Relaxed structures from a DFT study of C on O's site next to Si on Hf's site in HfZrO4 (Pc); polar orthorhombic phase, Hf and Zr in alternate (001) planes, on the O site with 2 Hf and 1 Zr at a mean 2.11 Å

They can include metastable forms, forms that only their symmetry keeps from distorting, and reference structures, such as a clean host or a free molecule. Many lattices were held, and may come from another functional. Learned potentials proposed many of the starting structures, and made any amorphous part.

A supercell with the defect (1 C, 23 Hf, 95 O, 1 Si and 24 Zr atoms, charge +1, net moment 1 μB), relaxed in HSE06:
144
Lattice="-5.2731 -10.1022 5.0861 -5.25 5.0511 -10.1482 5.2808 -5.0511 -10.1641" pbc="T T T"
Zr -0.149 -1.251 -17.732
O -1.187 -4.707 -16.631
O -1.398 0.188 -16.48
O -0.669 -2.153 -15.894
Hf 0.21 -3.911 -15.28
Hf -2.431 -1.168 -15.224
Si -2.423 -6.204 -14.45
O -1.208 -5.075 -14.082
O -3.722 -5.298 -13.981
O -3.821 -0.179 -13.967
O -1.186 0.176 -13.95
O -4.478 -7.906 -13.487
O -4.531 -2.899 -13.423
O 0.68 -2.917 -13.41
O -1.91 -2.185 -13.422
O -1.961 -7.166 -13.177
Zr 2.489 -3.862 -12.693
Zr -0.125 -1.189 -12.688
Zr -2.78 1.186 -12.692
Zr -2.812 -9.007 -12.634
Zr -5.419 -6.265 -12.647
Zr -0.04 -6.266 -12.604
Zr -2.79 -3.771 -12.601
O -1.381 -4.858 -11.455
O -4.03 -10.286 -11.401
O -1.401 -9.936 -11.393
O -4.052 -5.205 -11.417
O 1.243 -5.215 -11.385
O 3.832 -4.882 -11.386
O -4.027 -0.165 -11.413
O -1.406 0.199 -11.401
O -3.368 -7.911 -10.863
O -5.99 -7.266 -10.877
O -3.346 -2.831 -10.861
O 1.945 -2.838 -10.887
O -5.974 -2.206 -10.948
O -0.721 -2.193 -10.88
O -3.369 2.269 -10.922
O -0.685 -7.238 -10.829
Hf -2.44 -6.228 -10.167
Hf -5.067 1.196 -10.166
Hf -2.43 -11.299 -10.124
Hf -5.087 -8.939 -10.126
Hf 0.211 -8.935 -10.133
Hf 2.803 -6.264 -10.124
Hf -5.095 -3.855 -10.126
Hf 0.195 -3.848 -10.145
Hf -2.426 -1.146 -10.135
O -6.449 0.172 -8.976
O -3.822 -10.301 -8.881
O -1.183 -9.917 -8.883
O -3.822 -5.229 -8.904
O 1.44 -5.211 -8.888
O -6.447 -4.872 -8.874
O -1.195 -4.858 -8.921
O 4.051 -4.9 -8.861
O -3.815 -0.158 -8.893
O -1.174 0.182 -8.881
O -7.111 -2.184 -8.481
O 0.739 -7.882 -8.409
O -7.179 -7.239 -8.353
O -1.936 -7.223 -8.361
O -4.536 -2.849 -8.359
O 0.722 -2.849 -8.362
O -1.911 -2.167 -8.351
O -1.917 -12.294 -8.35
O -4.563 -7.943 -8.341
O 3.346 -7.248 -8.338
O -4.541 2.161 -8.348
Zr -0.149 -6.234 -7.651
Zr -5.431 -1.098 -7.66
Zr -0.116 -11.267 -7.608
Zr 2.492 -8.968 -7.551
Zr -2.777 -8.924 -7.607
Zr -5.412 -6.262 -7.609
Zr -2.793 -3.851 -7.626
Zr 2.463 -3.873 -7.592
Zr -7.956 -3.806 -7.628
Zr -0.14 -1.176 -7.596
Zr -2.757 1.178 -7.597
O 1.083 -10.11 -6.447
O -4.028 -5.254 -6.352
O -1.414 -4.864 -6.357
O -4.059 -10.285 -6.323
O -1.465 -9.948 -6.319
O 1.211 -5.228 -6.339
O -9.3 -5.012 -6.285
O -6.665 -4.911 -6.326
O -3.982 -0.239 -6.329
O -1.387 0.192 -6.314
O -6.167 -2.349 -5.924
O -0.601 -12.314 -5.794
O -3.358 -7.906 -5.808
O 1.931 -7.885 -5.78
O -0.725 -7.263 -5.848
O -5.986 -7.248 -5.774
O -3.42 -2.852 -5.785
O 1.895 -2.843 -5.809
O -0.748 -2.211 -5.815
O -3.358 2.185 -5.804
C -7.592 -2.284 -5.748
Hf -2.434 -11.28 -5.055
Hf -5.072 -8.92 -5.067
Hf 0.171 -8.901 -5.103
Hf -7.716 -6.214 -5.053
Hf -2.44 -6.234 -5.107
Hf -5.062 -3.957 -5.078
Hf 0.17 -3.873 -5.082
Hf -2.441 -1.181 -5.069
Hf 0.06 -14.033 -4.986
O -3.788 -10.277 -3.8
O -1.132 -9.957 -3.798
O -9.135 -5.267 -3.781
O -3.848 -5.247 -3.839
O -1.209 -4.879 -3.846
O -6.492 -4.847 -3.786
O -3.826 -0.185 -3.798
O -1.18 0.181 -3.786
O -1.886 -12.331 -3.294
O -4.558 -7.926 -3.26
O -7.195 -7.224 -3.263
O -1.912 -7.245 -3.319
O -4.599 -2.877 -3.309
O 0.693 -2.855 -3.282
O -1.919 -2.172 -3.265
Zr -0.155 -6.231 -2.56
Zr -2.787 -3.868 -2.568
Zr -2.772 -8.906 -2.518
Zr -5.423 -6.253 -2.515
Zr -0.136 -1.157 -2.504
O -4.041 -5.221 -1.284
O -1.403 -4.848 -1.316
O -4.05 -10.283 -1.231
O -1.431 -9.94 -1.245
O -3.369 -2.831 -0.792
O -3.362 -7.9 -0.737
O -5.984 -7.254 -0.7
O -0.711 -2.161 -0.696
Hf -2.476 -11.279 0.022
Hf -5.067 -8.923 0.042
Hf -2.446 -6.205 -0.048
O -3.814 -5.234 1.233
O -3.823 -10.282 1.3
O -4.501 -7.901 1.842
